{"compound": "Nb₄AsP₃", "space_group": "C2, monoclinic", "method": "DFT-r2SCAN", "E_f [eV atom⁻¹]": -1.02}
{"compound": "SnAl₆ZnN₈", "space_group": "P4̄2m, tetragonal", "method": "PET-OMat-S (machine-learned potential)", "E_f [eV atom⁻¹]": -1.04}
{"compound": "GdHBr₂", "space_group": "P6₃/mmc, hexagonal", "method": "r2SCAN+D3(BJ)", "E_f [eV atom⁻¹]": -1.88}
{"compound": "AuCrZr₂", "space_group": "Fm3̄m, cubic", "method": "WC", "remark": "doubtful: it includes the strain energy of another functional's geometry", "E_f [eV atom⁻¹]": -0.09}